formula, symmetry, case, method, remark, result
orthorhombic ScNiP (scandium nickel phosphide), No. 62, "relaxed using the r2SCAN functional, b the shortest axis and c the longest", HSE06 + Boltzmann transport with a constant mean free path, "the same calculation in r2SCAN missed its lab check; its Fermi surface is small, so slight doping could change this greatly; this method found a gap on its coarse mesh, which may be false; the mean Hall coefficient's sign depends on the scattering that is assumed; so anisotropic that a polycrystal's value can lie far from the mean", "low-field ordinary Hall constant at 295 K for a field applied along the a direction (positive if hole-like) -824 ×10⁻¹⁰ m³/C; ordinary R_H at 295 K (H ∥ b, low-field limit, negative if electron-like) 98.8 ×10⁻¹⁰ m³/C; low-field ordinary Hall coefficient R_H at 295 K for B ∥ c 699 ×10⁻¹⁰ m³/C; directional mean of the ordinary Hall coefficient for ω_cτ ≪ 1 at 295 K (R_H < 0 for electrons) -8.61 ×10⁻¹⁰ m³/C"
wurtzite GaN in which Zn replaces 12.5% of the cations and 4.17% of the N sites are left vacant for charge compensation, -, "fully relaxed, one Ga42Zn6N46 SQS, uniform switching through the layered hexagonal (P6_3/mmc) structure", r2SCAN+rVV10, this method missed its lab check; real films switch at far lower fields, "intrinsic coercive field for forward switching, from the steepest slope of the energy path 41.7 MV/cm; ideal coercive field from the steepest point of the switching energy profile, backward 39.7 MV/cm"
H-terminated Ge(001)-(2×1), -, "reaction PH3(g) + H* → PH2* + H2(g) (exchange with a surface group; the two bonds swap partners) at a surface Sn atom next to Ge, 2.56 nm² supercell", r2SCAN+rVV10, -, product-state bond length of the newly formed P–Sn bond 2.53 Å
amorphous Ga-Zn mixed oxide with a molar Ga-to-Zn ratio of 5:1, -, "O atom (bonded to 2 Ga and 1 Zn; 3.57 Å from the defect) at an O vacancy holding two H (charge 0; as two H on metals; the missing O was bonded to 2 Ga and 2 Zn; nearest metals Zn at 1.8 Å, Ga at 2.0 Å, Ga at 2.1 Å, Zn at 2.3 Å and Ga at 3.3 Å)", r2SCAN meta-GGA, such values missed their lab check; a learned potential made the glass, ¹⁷O quadrupolar coupling constant C_Q 5.16 MHz; asymmetry parameter of the nuclear quadrupole interaction 0.19